[r2SCAN] PbBiO2F (space group P21/m): formation energy = -1.7 eV/atom
[HSE03] hexagonal Mg2RhSi (space group P63/mmc), (11-20) surface plane, film 10.4 angstroms in thickness: work function = 4.2 eV
[MACE-MPA-0 (machine-learned potential)] Ru3RhAl4 (space group P4/mmm), (110) surface, 10.5 Å film: surface energy = 2.3 J/m2
[r2SCAN] rhombohedral MgHfO3 (space group R-3), neutral Mg antisite on the Hf site, 70-atom cell, chemical potentials of the pure elements (remark: doubtful): formation energy = 8.2 eV
[HSE06] monoclinic BaTiV2O8 (space group C2/m), (110) surface plane, film 14.1 angstroms in thickness: ionization potential = 5.8 eV
[LDA] TaNbRu6 (space group P4/mmm) (remark: doubtful: it includes the strain energy of another functional's geometry): energy of mixing from NbRu3 and TaRu3 in the Pm-3m structure = -0.611 meV/atom
[AM05] tetragonal TaVW4Mo2 (space group P-4m2), Zr substitutional on Ta, 1 out of 4: density of states within about 0.4 eV of the Fermi level = 0.489 states/eV per atom
[r2SCAN] triclinic Ag3As2O8 (space group P-1): density of states within about 0.4 eV of the Fermi level = 0.316 states/eV per atom
[HSE06] orthorhombic NaCu3ZrTe2S2 (space group Cmm2): volume = 24 Å³/atom
[PBEsol] hexagonal Zr6FeSn2 (space group P-62m): density of states within about 0.4 eV of the Fermi level = 1.035 states/eV per atom
[HSE06] PbCdSnS3 (space group P3m1), neutral Cd-on-Sn antisite, 24-atom cell, from the pure elements: formation energy = -0.5 eV
[r2SCAN] β1-Cu3Al (space group Fm-3m), vanadium substitutional on Cu (next to 4 Al and 4 Cu), 1 out of 24: lattice constant a = 5.807 Å, mean distance from the doped site to its 8 nearest neighbours = 2.586 Å, change in volume per atom = 1.311 %